Calculated properties

Formula; Case; Method; Remark; Result
gaseous GeEt; name: ethylgermanium; binary-encounter-Bethe (BEB) theory on G0W0 levels//ωB97X-D3(BJ); not checked against measurements; "σ_ion (total, electron impact, 8 eV) 0.271 Å²; σ_ion (total, electron impact, 10 eV) 0.946 Å²; σ_ion (total, electron impact, 12 eV) 1.75 Å²; σ_ion (total, electron impact, 15 eV) 3.07 Å²; σ_ion (total, electron impact, 20 eV) 5.55 Å²; σ_ion (total, electron impact, 30 eV) 8.64 Å²"
gaseous MoCp2Br; name: bromobis(cyclopentadienyl)molybdenum; binary-encounter-Bethe (BEB) theory on Hartree-Fock orbitals with an ωB97M-V threshold; "not checked against measurements; its ionization threshold is unsure"; "σ_ion (total, electron impact, 8 eV) 0.289 Å²; σ_ion (total, electron impact, 10 eV) 1.21 Å²; σ_ion (total, electron impact, 12 eV) 3.40 Å²"
gaseous CoCp(CO)2; name: dicarbonyl(cyclopentadienyl)cobalt; binary-encounter-Bethe (BEB) theory on G0W0 levels//ωB97X-D3(BJ); not checked against measurements; "σ_ion (total, electron impact, 8 eV) 0.0848 Å²; σ_ion (total, electron impact, 10 eV) 0.592 Å²; σ_ion (total, electron impact, 12 eV) 1.46 Å²; σ_ion (total, electron impact, 15 eV) 2.99 Å²; σ_ion (total, electron impact, 20 eV) 6.90 Å²; σ_ion (total, electron impact, 30 eV) 13.4 Å²"
gaseous Ir(C4H6); name: (butadiene)iridium; binary-encounter-Bethe (BEB) theory on G0W0 levels//ωB97X-D3(BJ); not checked against measurements; "σ_ion (total, electron impact, 8 eV) 0.424 Å²; σ_ion (total, electron impact, 10 eV) 1.72 Å²; σ_ion (total, electron impact, 12 eV) 3.27 Å²; σ_ion (total, electron impact, 15 eV) 5.78 Å²; σ_ion (total, electron impact, 20 eV) 9.81 Å²; σ_ion (total, electron impact, 30 eV) 15.1 Å²"
gaseous Pd(OH)(dmap); name: (1-dimethylamino-2-propoxo)(hydroxo)palladium; binary-encounter-Bethe (BEB) theory on Hartree-Fock orbitals with an ωB97M-V threshold; not checked against measurements; "σ_ion (total, electron impact, 8 eV) 0.00457 Å²; σ_ion (total, electron impact, 10 eV) 0.285 Å²; σ_ion (total, electron impact, 12 eV) 0.799 Å²; σ_ion (total, electron impact, 15 eV) 2.31 Å²; σ_ion (total, electron impact, 20 eV) 6.69 Å²; σ_ion (total, electron impact, 30 eV) 13.9 Å²"
gaseous Mo(NMe2); name: (dimethylamido)molybdenum; binary-encounter-Bethe (BEB) theory on Hartree-Fock orbitals with an ωB97M-V threshold; not checked against measurements; "σ_ion (total, electron impact, 8 eV) 0.459 Å²; σ_ion (total, electron impact, 10 eV) 1.26 Å²; σ_ion (total, electron impact, 12 eV) 2.28 Å²"
gaseous BMe(OMe); name: methoxo(methyl)boron; binary-encounter-Bethe (BEB) theory on G0W0 levels//ωB97X-D3(BJ); not checked against measurements; "σ_ion (total, electron impact, 8 eV) 0.0539 Å²; σ_ion (total, electron impact, 10 eV) 0.324 Å²; σ_ion (total, electron impact, 12 eV) 0.564 Å²; σ_ion (total, electron impact, 15 eV) 1.35 Å²; σ_ion (total, electron impact, 20 eV) 3.45 Å²; σ_ion (total, electron impact, 30 eV) 6.63 Å²"
gaseous Ta(NtBu)(NMe2); name: (tert-butylimido)(dimethylamido)tantalum; binary-encounter-Bethe (BEB) theory on G0W0 levels//ωB97X-D3(BJ); not checked against measurements; "σ_ion (total, electron impact, 8 eV) 1.03 Å²; σ_ion (total, electron impact, 10 eV) 2.35 Å²; σ_ion (total, electron impact, 12 eV) 3.95 Å²; σ_ion (total, electron impact, 15 eV) 7.23 Å²; σ_ion (total, electron impact, 20 eV) 13.6 Å²; σ_ion (total, electron impact, 30 eV) 22.2 Å²"
gaseous HfMeCl2; name: dichloro(methyl)hafnium; binary-encounter-Bethe (BEB) theory on G0W0 levels//ωB97X-D3(BJ); not checked against measurements; "σ_ion (total, electron impact, 8 eV) 0.0537 Å²; σ_ion (total, electron impact, 10 eV) 0.347 Å²; σ_ion (total, electron impact, 12 eV) 0.782 Å²; σ_ion (total, electron impact, 15 eV) 2.90 Å²; σ_ion (total, electron impact, 20 eV) 6.66 Å²; σ_ion (total, electron impact, 30 eV) 11.3 Å²"
gaseous CoCp(py); name: (cyclopentadienyl)(pyridine)cobalt; binary-encounter-Bethe (BEB) theory on Hartree-Fock orbitals with an ωB97M-V threshold; not checked against measurements; "σ_ion (total, electron impact, 8 eV) 0.567 Å²; σ_ion (total, electron impact, 10 eV) 1.55 Å²; σ_ion (total, electron impact, 12 eV) 2.67 Å²; σ_ion (total, electron impact, 15 eV) 4.95 Å²; σ_ion (total, electron impact, 20 eV) 9.60 Å²; σ_ion (total, electron impact, 30 eV) 17.2 Å²"
gaseous HfO(OH); name: hydroxooxohafnium; binary-encounter-Bethe (BEB) theory on G0W0 levels//ωB97X-D3(BJ); not checked against measurements; "σ_ion (total, electron impact, 8 eV) 0.101 Å²; σ_ion (total, electron impact, 10 eV) 0.498 Å²; σ_ion (total, electron impact, 12 eV) 1.09 Å²; σ_ion (total, electron impact, 15 eV) 2.43 Å²; σ_ion (total, electron impact, 20 eV) 4.33 Å²; σ_ion (total, electron impact, 30 eV) 6.62 Å²"
gaseous Fe(OH)(Me-amd); name: (N,N'-dimethylacetamidinato)(hydroxo)iron; binary-encounter-Bethe (BEB) theory on Hartree-Fock orbitals with an ωB97M-V threshold; not checked against measurements; "σ_ion (total, electron impact, 8 eV) 0.0254 Å²; σ_ion (total, electron impact, 10 eV) 0.308 Å²; σ_ion (total, electron impact, 12 eV) 0.768 Å²; σ_ion (total, electron impact, 15 eV) 2.14 Å²"
gaseous IrCp(NCMe); name: (acetonitrile)(cyclopentadienyl)iridium; binary-encounter-Bethe (BEB) theory on G0W0 levels//ωB97X-D3(BJ); not checked against measurements; "σ_ion (total, electron impact, 8 eV) 0.0459 Å²; σ_ion (total, electron impact, 10 eV) 1.24 Å²; σ_ion (total, electron impact, 12 eV) 2.86 Å²; σ_ion (total, electron impact, 15 eV) 5.84 Å²; σ_ion (total, electron impact, 20 eV) 11.5 Å²; σ_ion (total, electron impact, 30 eV) 19.3 Å²"
gaseous Ta(OEt)3; name: triethoxotantalum; binary-encounter-Bethe (BEB) theory on G0W0 levels//ωB97X-D3(BJ); not checked against measurements; "σ_ion (total, electron impact, 8 eV) 1.52 Å²; σ_ion (total, electron impact, 10 eV) 2.51 Å²; σ_ion (total, electron impact, 12 eV) 3.75 Å²; σ_ion (total, electron impact, 15 eV) 6.55 Å²; σ_ion (total, electron impact, 20 eV) 12.6 Å²; σ_ion (total, electron impact, 30 eV) 21.3 Å²"
gaseous BH(AsH3); name: (arsine)hydridoboron; binary-encounter-Bethe (BEB) theory on G0W0 levels//ωB97X-D3(BJ); "not checked against measurements; a ground state's spin is unsure; a species has a lower, rearranged form"; "σ_ion (total, electron impact, 8 eV) 0.182 Å²; σ_ion (total, electron impact, 10 eV) 0.873 Å²; σ_ion (total, electron impact, 12 eV) 1.48 Å²; σ_ion (total, electron impact, 15 eV) 2.53 Å²; σ_ion (total, electron impact, 20 eV) 4.62 Å²; σ_ion (total, electron impact, 30 eV) 7.11 Å²"
gaseous Co(CO)2; name: dicarbonylcobalt; binary-encounter-Bethe (BEB) theory on Hartree-Fock orbitals with an ωB97M-V threshold; not checked against measurements; "σ_ion (total, electron impact, 8 eV) 0.165 Å²; σ_ion (total, electron impact, 12 eV) 0.796 Å²"
gaseous Ge(vinyl); name: vinylgermanium; binary-encounter-Bethe (BEB) theory on G0W0 levels//ωB97X-D3(BJ); not checked against measurements; "σ_ion (total, electron impact, 8 eV) 0.257 Å²; σ_ion (total, electron impact, 10 eV) 0.817 Å²; σ_ion (total, electron impact, 12 eV) 1.75 Å²; σ_ion (total, electron impact, 15 eV) 3.11 Å²; σ_ion (total, electron impact, 20 eV) 5.27 Å²; σ_ion (total, electron impact, 30 eV) 7.99 Å²"
gaseous Al(PH3); name: (phosphine)aluminium; binary-encounter-Bethe (BEB) theory on G0W0 levels//ωB97X-D3(BJ); not checked against measurements; "σ_ion (total, electron impact, 8 eV) 1.23 Å²; σ_ion (total, electron impact, 10 eV) 2.51 Å²; σ_ion (total, electron impact, 12 eV) 3.69 Å²; σ_ion (total, electron impact, 15 eV) 5.30 Å²; σ_ion (total, electron impact, 20 eV) 7.62 Å²; σ_ion (total, electron impact, 30 eV) 9.89 Å²"
gaseous GaH2(OH2); name: aquadihydridogallium; binary-encounter-Bethe (BEB) theory on G0W0 levels//ωB97X-D3(BJ); not checked against measurements; "σ_ion (total, electron impact, 8 eV) 0.185 Å²; σ_ion (total, electron impact, 10 eV) 0.584 Å²; σ_ion (total, electron impact, 12 eV) 1.12 Å²; σ_ion (total, electron impact, 15 eV) 2.00 Å²; σ_ion (total, electron impact, 20 eV) 3.42 Å²; σ_ion (total, electron impact, 30 eV) 5.33 Å²"
gaseous RhCp(PF3); name: (cyclopentadienyl)(trifluorophosphine)rhodium; binary-encounter-Bethe (BEB) theory on G0W0 levels//ωB97X-D3(BJ); "not checked against measurements; a ground state's spin is unsure"; "σ_ion (total, electron impact, 8 eV) 0.226 Å²; σ_ion (total, electron impact, 10 eV) 1.14 Å²; σ_ion (total, electron impact, 12 eV) 2.56 Å²; σ_ion (total, electron impact, 15 eV) 4.92 Å²; σ_ion (total, electron impact, 20 eV) 9.57 Å²; σ_ion (total, electron impact, 30 eV) 16.9 Å²"
gaseous Cr(CO)4(NMe3); name: tetracarbonyl(trimethylamine)chromium; binary-encounter-Bethe (BEB) theory on G0W0 levels//ωB97X-D3(BJ); not checked against measurements; "σ_ion (total, electron impact, 8 eV) 0.312 Å²; σ_ion (total, electron impact, 10 eV) 1.09 Å²; σ_ion (total, electron impact, 12 eV) 1.86 Å²; σ_ion (total, electron impact, 15 eV) 3.41 Å²; σ_ion (total, electron impact, 20 eV) 8.79 Å²; σ_ion (total, electron impact, 30 eV) 17.5 Å²"
gaseous AlMe(nPr); name: methyl(propyl)aluminium; binary-encounter-Bethe (BEB) theory on G0W0 levels//ωB97X-D3(BJ); not checked against measurements; "σ_ion (total, electron impact, 8 eV) 0.186 Å²; σ_ion (total, electron impact, 10 eV) 0.668 Å²; σ_ion (total, electron impact, 12 eV) 1.34 Å²; σ_ion (total, electron impact, 15 eV) 3.30 Å²; σ_ion (total, electron impact, 20 eV) 7.13 Å²; σ_ion (total, electron impact, 30 eV) 12.2 Å²"
gaseous ZrOCl; name: chlorooxozirconium; binary-encounter-Bethe (BEB) theory on G0W0 levels//ωB97X-D3(BJ); not checked against measurements; "σ_ion (total, electron impact, 8 eV) 0.144 Å²; σ_ion (total, electron impact, 10 eV) 0.509 Å²; σ_ion (total, electron impact, 12 eV) 0.985 Å²; σ_ion (total, electron impact, 15 eV) 2.72 Å²; σ_ion (total, electron impact, 20 eV) 5.12 Å²; σ_ion (total, electron impact, 30 eV) 7.95 Å²"
gaseous Sc(OH)2; name: dihydroxoscandium; binary-encounter-Bethe (BEB) theory on G0W0 levels//ωB97X-D3(BJ); not checked against measurements; "σ_ion (total, electron impact, 8 eV) 0.479 Å²; σ_ion (total, electron impact, 10 eV) 0.903 Å²; σ_ion (total, electron impact, 12 eV) 1.36 Å²; σ_ion (total, electron impact, 15 eV) 2.52 Å²; σ_ion (total, electron impact, 20 eV) 4.24 Å²; σ_ion (total, electron impact, 30 eV) 6.40 Å²"
gaseous Ga(OH2); name: aquagallium; binary-encounter-Bethe (BEB) theory on G0W0 levels//ωB97X-D3(BJ); not checked against measurements; "σ_ion (total, electron impact, 8 eV) 1.45 Å²; σ_ion (total, electron impact, 10 eV) 2.18 Å²; σ_ion (total, electron impact, 12 eV) 2.87 Å²; σ_ion (total, electron impact, 15 eV) 3.78 Å²; σ_ion (total, electron impact, 20 eV) 4.96 Å²; σ_ion (total, electron impact, 30 eV) 6.37 Å²"
gaseous HfCl(OMe)2; name: chlorodimethoxohafnium; binary-encounter-Bethe (BEB) theory on G0W0 levels//ωB97X-D3(BJ); not checked against measurements; "σ_ion (total, electron impact, 8 eV) 0.261 Å²; σ_ion (total, electron impact, 10 eV) 0.656 Å²; σ_ion (total, electron impact, 12 eV) 1.33 Å²; σ_ion (total, electron impact, 15 eV) 3.47 Å²; σ_ion (total, electron impact, 20 eV) 7.34 Å²; σ_ion (total, electron impact, 30 eV) 12.7 Å²"
gaseous AlHMe; name: hydrido(methyl)aluminium; binary-encounter-Bethe (BEB) theory on G0W0 levels//ωB97X-D3(BJ); not checked against measurements; "σ_ion (total, electron impact, 8 eV) 0.0638 Å²; σ_ion (total, electron impact, 10 eV) 0.482 Å²; σ_ion (total, electron impact, 12 eV) 1.02 Å²; σ_ion (total, electron impact, 15 eV) 2.08 Å²; σ_ion (total, electron impact, 20 eV) 4.02 Å²; σ_ion (total, electron impact, 30 eV) 6.24 Å²"
gaseous Ru(allyl)2(cod); name: bis(allyl)(1,5-cyclooctadiene)ruthenium; binary-encounter-Bethe (BEB) theory on G0W0 levels//ωB97X-D3(BJ); not checked against measurements; "σ_ion (total, electron impact, 8 eV) 0.138 Å²; σ_ion (total, electron impact, 10 eV) 1.92 Å²; σ_ion (total, electron impact, 12 eV) 4.56 Å²; σ_ion (total, electron impact, 15 eV) 10.2 Å²; σ_ion (total, electron impact, 20 eV) 20.4 Å²; σ_ion (total, electron impact, 30 eV) 34.7 Å²"
gaseous RhH(CO)2; name: dicarbonylhydridorhodium; binary-encounter-Bethe (BEB) theory on G0W0 levels//ωB97X-D3(BJ); not checked against measurements; "σ_ion (total, electron impact, 8 eV) 0.00361 Å²; σ_ion (total, electron impact, 10 eV) 0.518 Å²; σ_ion (total, electron impact, 12 eV) 1.38 Å²; σ_ion (total, electron impact, 15 eV) 2.73 Å²; σ_ion (total, electron impact, 20 eV) 5.23 Å²; σ_ion (total, electron impact, 30 eV) 9.07 Å²"
gaseous Al(AsH3); name: (arsine)aluminium; binary-encounter-Bethe (BEB) theory on G0W0 levels//ωB97X-D3(BJ); not checked against measurements; "σ_ion (total, electron impact, 8 eV) 1.29 Å²; σ_ion (total, electron impact, 10 eV) 2.52 Å²; σ_ion (total, electron impact, 12 eV) 3.70 Å²; σ_ion (total, electron impact, 15 eV) 5.51 Å²; σ_ion (total, electron impact, 20 eV) 7.96 Å²; σ_ion (total, electron impact, 30 eV) 10.3 Å²"
gaseous Ti(NEtMe)3; name: tris(ethylmethylamido)titanium; binary-encounter-Bethe (BEB) theory on G0W0 levels//ωB97X-D3(BJ); not checked against measurements; "σ_ion (total, electron impact, 8 eV) 0.217 Å²; σ_ion (total, electron impact, 10 eV) 1.48 Å²; σ_ion (total, electron impact, 12 eV) 3.03 Å²; σ_ion (total, electron impact, 15 eV) 7.04 Å²; σ_ion (total, electron impact, 20 eV) 15.8 Å²; σ_ion (total, electron impact, 30 eV) 28.3 Å²"
gaseous Ir(acac)(C4H6); name: (acetylacetonato)(butadiene)iridium; binary-encounter-Bethe (BEB) theory on G0W0 levels//ωB97X-D3(BJ); not checked against measurements; "σ_ion (total, electron impact, 8 eV) 0.227 Å²; σ_ion (total, electron impact, 10 eV) 1.69 Å²; σ_ion (total, electron impact, 12 eV) 3.63 Å²; σ_ion (total, electron impact, 15 eV) 7.35 Å²; σ_ion (total, electron impact, 20 eV) 14.7 Å²; σ_ion (total, electron impact, 30 eV) 25.2 Å²"